Formula	Symmetry	Functional	Result
Rb₅TlF₆	#12	r2SCAN	theoretical spin-orbit-corrected direct band-gap energy 4.90 eV
Mn2AlO4	Pnma	r²SCAN+U	principal EFG component Vzz at the Al site -2.93 ×10²¹ V/m²; ηQ(Al) 0.84; Al NQCC (absolute value) 10.4 MHz; Al NQR frequency ν_NQR (highest line) 2.82 MHz